Crystal & Symmetry & Case & Functional & WF [eV] \\
\hline
CrGa$_{4}$(321) surface & Im$\bar{3}$m & nonmagnetic calculation & r2SCAN & 4.30 \\